First-principles data

According to r2SCAN meta-GGA, the (100) surface of In4GaAs2Bi3 (I-4m2) (9.2 Å film) has a CBM depth below vacuum of 4.0 eV.

At the PBE0@PBE level, a (100)-oriented CaCdF<sub>4</sub> surface (Pmmn) (7.8 Å film) shows a CBM depth below vacuum of 2.5 eV.

According to HSE06@PBE, a 2D sheet of ordered MoS<sub>1.5</sub>Se<sub>0.5</sub> (Cm) (2 layers) (remark: doubtful) has a CBM depth below vacuum of 4.3 eV.

According to r²SCAN+rVV10, a 2D sheet of I-Cu<sub>2</sub>WS<sub>4</sub> (I-42m) (4 layers) has a CBM depth below vacuum of 4.2 eV.